r²SCAN predicts that Pb5Se2Te3 [R-3m] has a formation enthalpy of -0.57 eV/atom.